DFT results

crystal	space group	method	remark	formation energy referenced to the P21/m phases of ZrS<sub>3</sub> and ZrTe<sub>3</sub> [meV atom⁻¹]
ZrTeS<sub>2</sub>	#6	rMS-RPBEl	doubtful: it includes the strain energy of another functional's geometry	86.81